First-principles data

monoclinic TiO2 [Cm] by r²SCAN → bulk modulus 63 GPa; vs measured: TiO2 (rutile, P42/mnm): bulk modulus 215.5 GPa (adiabatic, ultrasonic)
rhombohedral AlSbTe3 [R3m] by HSE06 with spin-orbit coupling → excess of the least direct gap over the band gap by HSE06 with spin-orbit coupling 0.36 eV, narrowing of HSE06's band gap by spin-orbit coupling 0.15 eV
cubic YScMg14 [F-43m] by r²SCAN → theoretical band gap 0.00 eV
ZnS [Pnnm] by r2SCAN+rVV10 → formation energy -0.92 eV/atom; vs measured: ZnS (phase not stated): formation enthalpy -206 kJ/mol (298 K)
tetragonal PbLa2Se4 [I-42d], (1 0 0) face, a different cut by r2SCAN+rVV10 (remark: may be polar) → surface energy 0.80 J/m2
rhombohedral Zr2Al4C5 [R-3m] by r²SCAN → density 4.40 g/cm³, energy above competing phases 29 meV/atom, cohesive energy 6.31 eV/atom, states at Fermi level 0.17 per eV per atom
trigonal Ac3O4 [P-3m1], (01-16) face by r²SCAN → work function 2.41 eV
Mg10Ni5Sc4O21 [C2/m] by HSE (remark: the magnetic order is undecided) → largest atomic moment 1.70 μB, magnetisation 0.06 T, lead of parallel spins over the best other order -44 meV per magnetic atom
rhombohedral Hf3N2 [R3m] by r²SCAN → density 13.46 g/cm³, energy above competing phases 107 meV/atom, cohesive energy 7.23 eV/atom, states at Fermi level 0.48 per eV per atom
tetragonal CdIn2GeN4 [I-42m] by HSE06+D3 → theoretical least direct gap 1.30 eV, theoretical band gap with spin-orbit coupling 1.30 eV, density 7.04 g/cm³, energy above competing phases 35 meV/atom
orthorhombic SrIr2B2 [Fddd] by r²SCAN → bulk modulus 178 GPa
Cd3TeSe2 [Fdd2] by HSE → complexity factor of the holes in HSE06 1.2, hole mass in HSE06, in the lightest direction 0.59 mₑ, hole mass in HSE06, in the heaviest direction 0.79 mₑ, least vertical distance from the holes' band to the next, near its edge, in HSE06 0.03 eV, assured complexity factor of the holes in HSE06 1.2, assured density-of-states mass of the holes in HSE06 0.73 mₑ